compound & symmetry & functional & result \\
\hline
Y₅TiN₆ & C2/m & r²SCAN & unscreened Drude plasma energy 3.49 eV; minimum unscreened plasma energy over polarizations 3.27 eV; lowest plasmon frequency 1.33 eV; transparency window width above the plasmon energy 0.49 eV; fraction of incident sunlight absorbed by an opaque specimen 64 %; light transmittance τ_v of a 10 nm layer 64 % \\
Ag₂AuIn & I-4m2 & r²SCAN & unscreened Drude plasma energy 8.62 eV; minimum unscreened plasma energy over polarizations 8.39 eV; localized surface plasmon resonance quality factor −ε_1/ε_2 at 633 nm 1.2; fraction of incident sunlight absorbed by an opaque specimen 20 %; light transmittance τ_v of a 10 nm layer 31 %; width of the hyperbolic region 0.00 eV \\
dimolybdenum nitride & Pmmn & r²SCAN & unscreened Drude plasma energy 4.35 eV; minimum unscreened plasma energy over polarizations 2.96 eV; lowest plasmon frequency 12.27 eV; fraction of incident sunlight absorbed by an opaque specimen 43 %; light transmittance τ_v of a 10 nm layer 15 %; width of the hyperbolic region 0.19 eV \\
Rh₄IrPd & P4/mmm & r²SCAN & unscreened Drude plasma energy 7.79 eV; minimum unscreened plasma energy over polarizations 7.18 eV; lowest plasmon frequency 8.80 eV; localized surface plasmon resonance quality factor −ε_1/ε_2 at 633 nm 1.2; fraction of incident sunlight absorbed by an opaque specimen 17 %; light transmittance τ_v of a 10 nm layer 11 % \\
Nb₁₄WGe & Cmmm & r²SCAN & unscreened Drude plasma energy 4.97 eV; minimum unscreened plasma energy over polarizations 4.06 eV; lowest plasmon frequency 21.39 eV; localized surface plasmon resonance quality factor −ε_1/ε_2 at 633 nm 0.24; fraction of incident sunlight absorbed by an opaque specimen 33 %; light transmittance τ_v of a 10 nm layer 19 % \\
Hf₄Ru₃Ir & I4/mmm & r²SCAN & unscreened Drude plasma energy 4.45 eV; minimum unscreened plasma energy over polarizations 3.92 eV; lowest plasmon frequency 13.46 eV; fraction of incident sunlight absorbed by an opaque specimen 47 %; light transmittance τ_v of a 10 nm layer 27 %; width of the hyperbolic region 0.00 eV \\
CrB-type ThRu & - & r²SCAN & unscreened Drude plasma energy 4.27 eV; minimum unscreened plasma energy over polarizations 2.63 eV; lowest plasmon frequency 13.24 eV; fraction of incident sunlight absorbed by an opaque specimen 38 %; light transmittance τ_v of a 10 nm layer 16 %; width of the hyperbolic region 0.00 eV \\
LaPdSi₃ & I4mm & r²SCAN & unscreened Drude plasma energy 4.76 eV; minimum unscreened plasma energy over polarizations 2.70 eV; lowest plasmon frequency 15.57 eV; fraction of incident sunlight absorbed by an opaque specimen 42 %; light transmittance τ_v of a 10 nm layer 19 %; width of the hyperbolic region 0.00 eV \\
Sc₄P₃Se & Cmmm & r²SCAN & unscreened Drude plasma energy 3.98 eV; minimum unscreened plasma energy over polarizations 3.90 eV; lowest plasmon frequency 1.01 eV; transparency window width above the plasmon energy 0.00 eV; fraction of incident sunlight absorbed by an opaque specimen 61 %; light transmittance τ_v of a 10 nm layer 40 % \\
Ta₄IrC₂ & Cmcm & r²SCAN & unscreened Drude plasma energy 3.78 eV; minimum unscreened plasma energy over polarizations 2.85 eV; lowest plasmon frequency 22.49 eV; fraction of incident sunlight absorbed by an opaque specimen 41 %; light transmittance τ_v of a 10 nm layer 21 %; width of the hyperbolic region 0.00 eV \\
Sc₄Pt₃In & P4/mmm & r²SCAN & unscreened Drude plasma energy 4.98 eV; minimum unscreened plasma energy over polarizations 4.81 eV; lowest plasmon frequency 12.27 eV; localized surface plasmon resonance quality factor −ε_1/ε_2 at 633 nm 0.50; fraction of incident sunlight absorbed by an opaque specimen 41 %; light transmittance τ_v of a 10 nm layer 55 % \\
Zr₂PtIn & P4/mmm & r²SCAN & unscreened Drude plasma energy 4.44 eV; minimum unscreened plasma energy over polarizations 4.02 eV; lowest plasmon frequency 13.73 eV; fraction of incident sunlight absorbed by an opaque specimen 43 %; light transmittance τ_v of a 10 nm layer 29 %; width of the hyperbolic region 0.00 eV \\